First-principles data

[PET-OMat-S (machine-learned potential)] Cd3ZnSe4 (Amm2), +2.4% shear strain between [010] and [100] (remark: without LO-TO splitting): highest-frequency Γ mode without LO–TO splitting = 183 cm⁻¹
[r²SCAN+D3(BJ)-ATM] rhombohedral HgHfCl6 (R-3, no. 148), +1.5% uniaxial deformation along [0001] (remark: without LO-TO splitting): highest-frequency Γ mode without LO–TO splitting = 341 cm⁻¹